With HSE06, we obtain for Ni2H(10-11) surface (P-3m1) (9.6 Å slab) a density of states within about 0.2 eV of the Fermi level of 0.152 states/eV per atom, a spin polarisation near the Fermi level of -12.90 % and a largest spin moment on one atom of 0.989 μB.